1. alpha-bismuth triborate in C2: an optimally tuned hybrid (PBE-based, with a spin-orbit correction) calculated band gap indirectness (E_dir − Eg) from the optimally tuned hybrid 0.29 eV